TASK gives a Bi_S center in KRb3S2 [P-4m2, #115] (1 out of 8) (remark: doubtful: differences from other cells or methods may come from unequal k-meshes, smearings or other settings) a largest local magnetic moment (spin contribution) of 0.275 μ_B.